Simulation summary

- S substituting for Si at the PtSi(001)/Si(001) interface, at a coverage of 0.84 × 10¹⁴ atoms cm⁻²: r²SCAN (remark: another sort of site lies lower; the Fermi level reaches a band edge; an idealized interface; this method failed its lab check) change in electron barrier height upon doping -0.31 eV
- Fm-3m MnSe(100) on Fd-3m Ge(100): r2SCAN+rVV10 d$_{min}$ (film–substrate) 2.63 angstrom, interface dipole barrier -0.68 eV
- Zr/ZnO(10-10) interface: r2SCAN with HSE06 band edges (remark: this method failed its lab check) E$_c$ − E$_F$ at the interface -0.09 eV, E$_F$ − E$_v$ at the interface 2.59 eV
- cubic Rb$_2$O(110)/pyrite-type PtAs$_2$(110) heterostructure: r2SCAN+rVV10 with HSE06 band edges band offset VBM(Rb$_2$O) − VBM(PtAs$_2$) -0.81 eV, band offset CBM(Rb$_2$O) − CBM(PtAs$_2$) 1.22 eV
- Al$_x$Ga$_{1-x}$N (x = 0.1875)/Al$_x$Ga$_{1-x}$N (x = 0.75) heterojunction (substrate: AlN(0001)): HSE06 with spin–orbit coupling band offset CBM(Al$_{0.75}$Ga$_{0.25}$N) − CBM(Al$_{0.1875}$Ga$_{0.8125}$N) 0.732 eV, theoretical band gap E$_g$ of Al$_{0.1875}$Ga$_{0.8125}$N 3.693 eV, theoretical band gap E$_g$ of Al$_{0.75}$Ga$_{0.25}$N 5.042 eV
- substitutional N on the Si site at the C54-TiSi$_2$(010)/Si(001) interface, at a coverage of 1.35 × 10¹⁴ atoms cm⁻²: r²SCAN (remark: another sort of site lies lower; a nearly equal site gives another shift; an idealized interface; this method failed its lab check) change in electron barrier height upon doping 0.26 eV
- carbon impurity on the Si site at a graded Si(111)/SiO$_2$ interface, at a coverage of 0.49 × 10¹⁴ atoms cm⁻²: r²SCAN (remark: an idealized interface; this method failed its lab check) energy change on moving the impurity from bulk silicon to the interface -0.47 eV, electron potential energy step due to the dopant, SiO$_2$ side minus Si side -0.02 eV
- TaNi$_2$Ga/F-terminated diamond(111) interface: r²SCAN interfacial energy γ -3.77 J m⁻²
- C40 NbGe$_2$(10-10) on a cubic CsCl(110) substrate: r2SCAN+rVV10 (remark: this method failed a lab check: work of separation) separation work 0.67 J m⁻²
- Mo(110)/Fe2P-structured Pd$_2$Si(0001) interface: r2SCAN+rVV10 ideal work of separation (W$_{sep}$) 3.66 J m⁻², interfacial work of adhesion (bounded above by 2γ of the metal) 3.66 J m⁻², Young's contact angle 85 degrees, separation between the metal and substrate slabs 2.04 angstrom
- P4/nmm HfSiS(001) on C2/m Ca3V2O8(100): r2SCAN+rVV10 d$_{min}$ (film–substrate) 2.20 angstrom, interface dipole barrier 1.47 eV
- Zn$_3$Mo/a-SiO$_2$: r2SCAN with HSE06 band edges (remark: a learned potential made the glass; doubtful) E$_F$ − E$_v$ at the interface 5.306 eV
- ErAs on diamond(111): r2SCAN with HSE06 band edges (remark: this method failed its lab check; 4f levels left out) E$_c$ − E$_F$ at the interface 3.86 eV, E$_F$ − E$_v$ at the interface 1.44 eV
- cubic CdSe(110)/cubic CdS(110) heterostructure: r2SCAN+rVV10 with dielectric-dependent hybrid r2SCAN band edges (remark: this method missed its lab check) band offset CBM(CdSe) − CBM(CdS) -0.18 eV
- L12 NbIr$_3$(100) on a rock-salt CdO(100) substrate: r2SCAN+rVV10 d$_{min}$ (film–substrate) 1.93 angstrom, interface dipole barrier 1.55 eV
- cubic CdTe(110) on a hexagonal CdS(11-20) substrate: r2SCAN+rVV10 separation work 0.26 J m⁻², d$_{min}$ (film–substrate) 2.58 angstrom, interface dipole barrier -0.09 eV